{"compound": "15R-SiC", "space_group": "R3m", "system": "Ti on Si's site, site 3a at 0 0 0.27, in the growth that favours it most", "method": "r2SCAN with HSE06 band edges", "formation energy with Fermi level at valence band top (charge 0) [eV]": 2.37, "formation energy with Fermi level at valence band top (charge -1) [eV]": 5.54, "formation energy with Fermi level at valence band top (charge -2) [eV]": 9.07}
{"compound": "CaO", "system": "neutral O vacancy defect, under oxygen-rich conditions", "method": "r2SCAN", "unrelaxed formation energy [eV]": 7.41, "change of net moment [μB]": 0.0}
{"compound": "PtSi3P2", "space_group": "P1", "system": "(014) surface, ending in PtSi2.5P1.5 (out of PtSi3P2) over PtSi3P2, from the bulk band edges", "method": "HSE06", "electron affinity [eV]": 4.05}
{"compound": "Zn0.875Cu0.125O", "space_group": "P63mc", "system": "random alloy", "method": "r2SCAN", "mean nearest neighbour distances (Zn–O) [Å]": 1.97, "mean nearest neighbour distances (Cu–O) [Å]": 1.97}
{"compound": "(101̄1) Y₅Sb₃ surface", "space_group": "No. 193", "system": "top layer half a layer of Y, then Sb", "method": "r2SCAN+rVV10", "work function [eV]": 3.11}
{"compound": "wurtzite AlN", "space_group": "P63mc", "system": "B on Al's site next to Si on Al's site", "method": "HSE06", "binding energy (positive if they attract) (B_Al(+1) + Si_Al(+1) → B_Al–Si_Al(+2)) [eV]": -0.38, "binding energy (positive if they attract) (B_Al(0) + Si_Al(+1) → B_Al–Si_Al(+1)) [eV]": 0.00, "binding energy (positive if they attract) (B_Al(0) + Si_Al(+1) + e⁻ → B_Al–Si_Al(0)) [eV]": 0.64, "binding energy (positive if they attract) (B_Al(0) + Si_Al(-1) → B_Al–Si_Al(-1)) [eV]": 0.97}
{"compound": "Mg₂Cd₂TeSe₃", "space_group": "No. 5", "system": "Al incorporated on the Mg sublattice", "method": "HSE06", "transition level above valence band (+1/0) [eV]": 2.35, "transition level below conduction band (+1/0) [eV]": 0.04}
{"compound": "(212̄) Nb₃S₅ surface", "space_group": "No. 1", "system": "top layer 2 Nb (out of 5 Nb), then 5 S and, on the other side, top layer 3 Nb (out of 5 Nb), then NbS₅", "method": "r2SCAN", "mean surface energy [J/m²]": 1.33, "mean tensile surface stress averaged over directions [N/m]": 0.9}